Computed values

crystal & system & method & remark & result \\
\hline
Te-substituted Pca2₁ HfO$_{2}$, 12.5% of cation sites & zero stress, single Hf$_{28}$Te$_{4}$O$_{64}$ SQS, homogeneous polarization switching via Pbcm, O ions crossing the cation planes & r²SCAN+rVV10 & - & average anion displacement relative to the cations 0.736 Å; average dynamical charge per anion along the switching path -2.18 e \\
Pt(111) with its terrace covered by 8.4 F per nm² & etch step *PtF5 + *F → PtF6(g) (the Pt is an adatom, and takes F from the terrace), 1.07 nm² surface cell & r²SCAN+rVV10 & not checked against measurements; its electronic state is in doubt; the open-shell product is less sure & desorption energy of the product molecule 2.75 eV \\
gas-phase dissociative electron attachment e⁻ + MoO(Me-amd) → MoO⁻ + Me-amd & Me-amd: N,N'-dimethylacetamidinato & ωB97M-V//ωB97X-D3(BJ) & not checked against measurements; a ground state's spin is unsure & thermodynamic energy threshold E$_{thr}$ at 0 K 3.41 eV \\
Mg-doped wurtzite ZnO with Mg on 25% of cation sites, confined to alternate (0001) planes & σ = 0, Zn$_{36}$Mg$_{12}$O$_{48}$ cell, uniform +P → layered hexagonal → −P switching & r²SCAN+rVV10 & not checked against measurements & polarization reversal barrier 65.1 meV per formula unit; ΔE between final and initial polarization states, E$_{final}$ − E$_{initial}$, with dopants kept on their original sites 0.0 meV per formula unit \\
α-cristobalite SiO$_{2}$(101) surface with 4.9 single silanol groups per nm² & band of the O-C stretch of CH3 bonded to O (the 2nd highest in wavenumber of 3 such; one mode per cell) at the reacting site after the step O-H* + Hf(OMe)4 → O-Hf(OMe)3* + MeOH, cell area 1.6 nm² & rev-vdW-DF2 & such values missed their lab check in r2SCAN+rVV10; the product may have lower forms & harmonic frequency 1082 cm⁻¹ \\
amorphous Ga$_{2}$O$_{3}$ & O atom (of a hydroxyl; neighbours Ga at 1.90 Å (which has 5 O), Ga at 2.01 Å (6 O); H at 0.969 Å; 0.97 Å from the defect) at interstitial H (charge +1; as a hydroxyl; nearest metals Ga at 2.3 Å, Ga at 2.6 Å, Ga at 2.7 Å, Ga at 2.8 Å and Ga at 2.9 Å) & HSE06 on r²SCAN geometries & such values missed their lab check; a learned potential made the glass; includes a lasting rearrangement of the glass & nuclear quadrupole coupling constant C_Q of ¹⁷O -7.17 MHz; asymmetry parameter of the nuclear quadrupole interaction 0.54 \\
cyclo[CH(O)CHCHCHCHCH]* → cyclo[CCHCH(O)CHCHCH]* + H* on Ir(211) & - & rev-vdW-DF2 & not checked against measurements & reaction energy for separately adsorbed reactants and products 0.23 eV \\
(0001) surface of β-Si$_{3}$N$_{4}$ with NH$_{2}$ and NH coverages of 6.0 and 6.0 nm⁻² & C atom (bonded to 3 H and Al) of intact adsorbed AlMeCl2, 0.67 nm⁻² coverage & HSE06 ΔSCF on r²SCAN+rVV10 geometries & its lab check passed, but had no case like this & C 1s binding energy (referenced to the vacuum level of the adsorbate-free surface, calibrated to one measured line) 287.45 eV \\